First-principles data

compound, symmetry, case, method, remark, result
AlB3P4, R3m, -, r2SCAN, -, lattice constant a 3.349 Å; lattice constant c 33.73 Å; density 2.787 g/cm³; mean distance to the nearest neighbour 2.007 Å
BeMg2CdTe4, Cm, -, PBEsol, -, static dielectric constant 9.3
ZrSiC₂, "P6₃mc, no. 186", -, PBEsol, -, calculated band gap 0.78 eV
BaAs2Bi, C2/m, -, r2SCAN, without LO-TO splitting, highest zone-center phonon 230 cm⁻¹
YCuGe, "P6₃mc, no. 186", at the lattice parameters of YAuGe, MACE-MPA-0 (machine-learned potential), without LO-TO splitting, highest zone-center phonon 170 cm⁻¹
Zr₂TiTe₂, "Cmcm, no. 63", -, BEEF-vdW, -, volume 25.4 Å³ per atom
SrHOI, "P6₃mc, no. 186", (0001) in-plane biaxial strain of -3%, LDA, -, volume 20.1 Å³ per atom
half-Heusler TiRhSb, "F4̄3m, no. 216", -, PET-OMat-S (machine-learned potential), -, formation energy -0.81 eV per atom